First-principles data

1. I41md TaAs(103) on I-42d ZnCN2(110): r2SCAN+rVV10 closest atomic contact across the interface 2.19 Å, interface dipole barrier -0.60 eV
2. Nb3Pt/c-BN (110): r2SCAN with HSE06 band edges (remark: this method failed its lab check) n-SBH 2.96 eV, p-SBH 2.82 eV
3. Ru (11-20)–single-layer SnSe interface: r2SCAN+rVV10 with HSE06 band edges (remark: the sheet didn't stay whole; this method failed a lab check: a barrier's change between two contacts, against spectra) n-SBH 0.50 eV, p-SBH 1.045 eV
4. film of Pm-3m LaMg (100) on P63/mmc Co (10-10): r2SCAN+rVV10 work of separation (WoS) 3.07 J/m^2, closest atomic contact across the interface 2.74 Å, ΔΦ (film relative to the substrate) -2.31 eV
5. P63/mmc InSe(0001) on P-31m CdAs2O6(10-10): r2SCAN+rVV10 with HSE06 band edges VBO (film relative to the substrate) 4.11 eV, CBO (film relative to the substrate) 1.01 eV
6. P-6m2 WN (10-10) on a C2/m Sb2AsS2 (20-1) substrate: r2SCAN+rVV10 with HSE06 band edges (remark: this method failed a lab check: a barrier's change between two metals on one substrate) n-SBH 0.62 eV, p-SBH -0.01 eV
7. ScPd2Ga on α-Ga2O3(0001): r²SCAN interfacial energy -2.32 J/m^2
8. Pnma LaYO3 (100) on Pa-3 PtP2 (110): r2SCAN+rVV10 with HSE06 band edges VBO (film relative to the substrate) -2.11 eV, CBO (film relative to the substrate) 2.48 eV
9. film of Im-3m Fe (110) on Pm-3m Ba3SnO (110): r2SCAN+rVV10 work of separation (WoS) 1.36 J/m^2, closest atomic contact across the interface 3.06 Å, ΔΦ (film relative to the substrate) 3.46 eV
10. film of Fd-3m LaRu2 (110) on F-43m ScPdSb (110): r2SCAN+rVV10 closest atomic contact across the interface 2.47 Å, interface dipole barrier -0.41 eV
11. junction between Ga0.5625Al0.4375P and Ga0.25Al0.75P, (110) orientation, at the in-plane lattice constant of GaP: HSE06 + SOC CBO (second layer relative to the first layer) -0.184 eV, VBO (first layer relative to the second layer) 0.177 eV, theoretical Eg(first layer) 2.202 eV, theoretical Eg(second layer) 2.196 eV
12. VN (100)–single-layer WSe2 interface: r2SCAN+rVV10 with HSE06 band edges (remark: this method failed a lab check: a barrier's change between two contacts, against spectra) n-SBH 0.437 eV, p-SBH 1.313 eV